Simulation summary

Zr6Co16Si7 in Fm-3m by PBE -> a 11.38 Å [experimental value: a = 11.417 Å (Mg6Cu16Si7 type)]
platinum palladium silicide (Pt<sub>3</sub>PdSi<sub>4</sub>) in Pmc2<sub>1</sub>, -1% uniaxial strain along [100] by PBEsol -> a 3.537 Å, unit-cell parameter b 11.96 Å, c 5.590 Å, calculated density 11.30 g/cm^3, ⟨d<sub>NN</sub>⟩ 2.426 Å, minimum first-shell distance around Pd 2.435 Å